PBE predicts that the (11-20) surface of wurtzite CdS (P63mc) (4.2 Å film) has an E_vac − E_CBM of 3.83 eV. In experiments on CdS (P63mc), the electron affinity is 4.5 eV (approximate value).
HSE06 gives the (001) surface of FePtSi2 (P21) (4.7 Å film) (remark: doubtful: the step to a band edge, which was taken from another method's bands, may not hold here) an E_vac − E_CBM of 4.82 eV.
rev-vdW-DF2 gives a sheet of MoSSe an E_vac − E_CBM of 4.33 eV.
r²SCAN+D4 gives a sheet of CdCl2 (R-3m) (3 layers) an E_vac − E_CBM of 3.98 eV.